transition-state theory on r2SCAN+rVV10 (no better than guessing on published processes) predicts that the initial uptake of (cyclopentadienyl)tris(dimethylamido)hafnium after the inhibitor trimethylamine (100 Pa; a layer with a one-molecule gap in each cell wherever it stays) on bare Ru(0001) versus amorphous HfO2 with 6.7 OH per nm² (precursor at 10 Pa) (remark: this method missed its lab check on sticking probabilities; first steps on ideal surfaces, not a film's selectivity; one patch of a glass that a learned potential made; this approach missed its lab check on selectivity; uptake on Ru(0001) may be too high) has a log10 of the uptake rate on Ru(0001) over that on HfO2 (150 °C) of -2.8, a log10 of the uptake rate on Ru(0001) over that on HfO2 (250 °C) of -4.4 and a log10 of the uptake rate on Ru(0001) over that on HfO2 (350 °C) of -5.4.